Simulation summary

Within PBEsol (partly with r²SCAN force constants) + T-matrix and Boltzmann transport, Cr on In's site in ZnInGaO4 (R3m) (ordered model, neutral, 3 unpaired electrons, 1e20 defects/cm³) (remark: the same calculation in r2SCAN missed its lab check; leaves out scattering by the defect's spin or reorientation; the real, disordered material conducts heat much less well) is found to have an average phonon-defect relaxation rate 1/τ at 0.5 THz, force-constant change only of 0.0029 ns⁻¹, an average phonon-defect relaxation rate 1/τ at 1 THz, force-constant change only of 0.046 ns⁻¹, an average phonon-defect relaxation rate 1/τ at 1.5 THz, force-constant change only of 0.26 ns⁻¹ and an average phonon-defect relaxation rate 1/τ at 3 THz, force-constant change only of 14 ns⁻¹. Within r²SCAN+rVV10 on rescaled r²SCAN geometries, one boron atom captured by a single vacancy in Ta (Im-3m) (remark: not checked against measurements) is found to have a log₁₀(N_vac/N_host) for a trapped B fraction of 0.5 at T = 100 °C of -19.3, a log₁₀(N_vac/N_host) for a trapped B fraction of 0.5 at T = 400 °C of -11.4 and a log₁₀(N_vac/N_host) for a trapped B fraction of 0.5 at T = 800 °C of -7.7. Within rev-vdW-DF2, H transfer from adsorbed SiH3CH3 to the Ni/Si-terminated NiSi(010) surface (unit cell with b < a < c) to give SiH2CH3* and H* (remark: the barrier may be too low, as DFT didn't follow the whole path) is found to have a Si–H distance in the transition state, breaking bond of 2.21 Å, an imaginary frequency of the transition state (magnitude, rigid slab) of 435 cm^-1, a Q_ads^TS (Bader, net) of 0.03 e and a ZPE(TS) − ZPE(reactant state) of -0.06 eV. Hf0.5Zr0.5O2 (polar orthorhombic Pca2₁) doped with Mg on 6.25% of the cation sublattice and charge-balanced by vacancies on 3.12% of O sites ((111) film, in-plane biaxial strain +2%, a single quasi-random Hf15Zr15Mg2O62 configuration, best (lowest) unconstrained path found for reversing P in 32 f.u.) was studied in r²SCAN+rVV10, where its cell volume per cation at the saddle point equals 33.90 Å³ and its calculated E_g (at the transition state) equals 4.3 eV. Within optB86b-vdW on r²SCAN geometries, Nb(Si) in CoSi2 (Fm-3m) (remark: not checked against measurements) is found to have a dissolution energy of Nb with elemental bulk Nb and Si as reference states of 0.49 eV. An ordered monolayer of the thiol C7H8S (R-SH → RS* + ½ H2, R = benzyl) on clean Mo(110) single-crystal surface was studied in BEEF-vdW on rev-vdW-DF2 geometries (remark: this kind of calculation missed its lab check), where its energetically most favorable coverage on a per-molecule basis (out of 3.58, 4.09 and 4.77) equals 3.58 molecules/nm². Within B3LYP-D4/C-PCM with 12 explicit outer waters, the aqueous species Zr(H2PO4)2(H2O)6²⁺ (square antiprismatic, singlet, ligand bound by 2 phosphoryl O, protonated at phosphoryl O ×4; ligand, in any protonation state: phosphate) is found to have an avg. d(Zr–O_phosphoryl) of 2.061 Å, a d_avg(Zr–OH₂) of 2.283 Å, a number of hydrogen bonds accepted from the solute by outer-shell water molecules of 12 and a number of hydrogen bonds accepted from outer-sphere water molecules of 3. SiH3N(CH3)2_ad on the Si termination of tetragonal WSi2(112) already bearing O adatoms at an areal density of 12.9 nm⁻² (lateral cell area: 1.24 nm²) was studied in rev-vdW-DF2 (remark: the surface itself rearranges; may include a further rebuilding of the surface), where its adsorbate net charge from Bader charge analysis equals 0.09 e, its adsorption-induced work function shift Δφ equals -1.15 eV and its highest harmonic wavenumber of the adsorbate equals 3087 cm^-1. Within HSE06 hybrid DFT, the Y(Hf)-P(Si) complex in HfSiO4 (I41/amd) (charge +1, spin 1/2, about Cs symmetry, nucleus: O with 1 Si at 1.59 Å, 1 Hf at 2.12 Å and 1 Y at 2.35 Å, 2.52 Å from the atom with the most spin) is found to have a ¹⁷O isotropic hyperfine coupling constant of -1.22 MHz, an A_dip(¹⁷O) (A∥ = A_iso + 2A_dip) of -5.16 MHz, a ¹⁷O quadrupolar coupling constant C_Q of -3.06 MHz, a nuclear quadrupole coupling asymmetry η of 0.01, a Voronoi atomic spin population ρ of 0.029 electrons and a p-orbital spin population in the atom's PAW sphere of 0.026 electrons. Within transition-state theory on RPBE with r²SCAN+rVV10's prefactor, a single Ti atom adsorbed at the B step edge (triangular microfacet) of Cu(111) (remark: the same calculation in r2SCAN+rVV10 missed its lab check on barriers) is found to have a jump rate per path over the step edge to the lower terrace at 25 °C of 0.62 s⁻¹, a jump rate per path over the step edge to the lower terrace at 100 °C of 190 s⁻¹, a jump rate per path over the step edge to the lower terrace at 250 °C of 130000 s⁻¹ and a jump rate per path over the step edge to the lower terrace at 400 °C of 5e+06 s⁻¹. Within GGA-PBEsol, a suspended 0.73 nm diameter [100]-oriented nanowire of Ni (Fm-3m) (14 atoms in one repeat length) (remark: a lower magnetic state may have been missed) is found to have a density of states at the Fermi level of 2.02 states/(eV atom). the gas-phase formation of NbCl3I2 and HCl from NbCl4I and HI by protonolysis was studied in transition-state theory with Eckart tunneling on CCSD(T)//ωB97X-D3(BJ) (remark: the same calculation in ωB97M-V missed its lab check on rates; its basis overbinds saddles with such heavy atoms, so the barrier is probably too low), where its log₁₀ of the second-order rate constant (cm³ molecule⁻¹ s⁻¹) in the infinite-pressure limit at 100 °C equals -17.2, its log₁₀ of the second-order rate constant (cm³ molecule⁻¹ s⁻¹) in the infinite-pressure limit at 200 °C equals -16.5, its log₁₀ of the second-order rate constant (cm³ molecule⁻¹ s⁻¹) in the infinite-pressure limit at 300 °C equals -16.0 and its log₁₀ of the second-order rate constant (cm³ molecule⁻¹ s⁻¹) in the infinite-pressure limit at 400 °C equals -15.6. PtAl2 (Fm-3m) (fluorite-type structure, at 8 GPa hydrostatic pressure, shear on (001) along [110] with other stresses relaxed, stress and strain relative to the pressurized state) was studied in r2SCAN meta-GGA (remark: past the first instability in r2SCAN), where its shortest Al–Al bond length at peak stress among bonds present in the unstrained crystal equals 2.65 Å, its longest Al–Al bond length at peak stress (bonds as defined in the unstrained crystal) equals 3.57 Å, its shortest Pt–Al bond length at peak stress among bonds present in the unstrained crystal equals 2.47 Å and its longest Pt-Al distance at maximum stress among pairs that are neighbours in the undeformed lattice equals 2.69 Å. A Zn atom (bonded to 5 O at 2.05 to 2.35 Å) in a-In–Ga–Zn–O with cation ratio In:Ga:Zn = 5:1:6 (no defects, quench #7) was studied in LAK on r²SCAN geometries (remark: such values missed their lab check; a learned potential made the glass), where its ⁶⁷Zn C_Q equals -7.0 MHz. Within HSE06 on r²SCAN+rVV10 geometries, t-phase ZrO2 (P42/nmc) with 6.25% Sr (cation-site basis) and 3.12% compensating O vacancies (O-site basis) (lattice-matched to the polar phase's (111) plane under +2% biaxial strain, own minimum-energy orientation, cation disorder from a single Zr30Sr2O62 SQS) (remark: not checked against measurements) is found to have a calculated E_g (counting any defect levels) of 5.5 eV. An O atom (bonded to 3 Ga at 1.83 to 2.03 Å) in amorphous Ga-Zn oxide (Ga:Zn = 2:1) (defect-free, quenched sample 7) was studied in r²SCAN with semicore states (remark: such values missed their lab check; a learned potential made the glass), where its oxygen-17 quadrupolar coupling C_Q equals 5.88 MHz.